Calculations on IPPt₈ (P-4) with DFT-PBE yield a density of states N(E) averaged over approximately EF ± 0.2 eV of 0.440 states/eV per atom. Calculations on SnC (P63/mmc) (on the lattice of TiC) with DFT-PBEsol yield an average nearest-neighbor distance of 2.068 Å and a mean distance d_avg of the 5 nearest atoms from the Sn site of 2.091 Å. Calculations on HfO₈Si₂Ti (Pm) (-3% isotropic strain within the (001) plane) with DFT-PBE yield a maximum first-shell bond length around titanium of 2.041 Å and a (001) out-of-plane strain of 3.008 %. Calculations on a nanosheet of ReSe₄W with DFT (LDA) yield an average nearest-neighbor distance of 2.488 Å, a geometric thickness (center to center of the outermost atoms) of 3.581 Å, a lattice parameter a of 3.169 Å, a b lattice parameter of 5.633 Å and a mean distance d_avg of the 6 nearest atoms from the Re site of 2.494 Å. With DFT-PBE, we obtain for ordered CdSe₀.₅Te₀.₅ (P2) a theoretical minimum direct energy gap of 0.317 eV. With DFT-PBE, we obtain for AuBiK₂ (F-43m) a V/N of 30.1 Å³ per atom. Calculations on ordered InSe₀.₂₅S₀.₇₅ (P-6m2) with MACE-MPA-0+D3(BJ) (machine-learned potential) yield a G_Hill of 21.74 GPa, a Hill-averaged Young's modulus of 54.57 GPa, a highest phonon frequency at q = 0 for the cell used in the calculation of 301.2 cm-1, an energy relative to the P3m1 ordering of 0.024 meV/atom and a Poisson's ratio (Hill) of 0.255. With DFT-PBEsol, we obtain for zircon-type hafnium silicate a directional harmonic mean hole mass ⟨1/mh*⟩⁻¹ of 2.336 m0.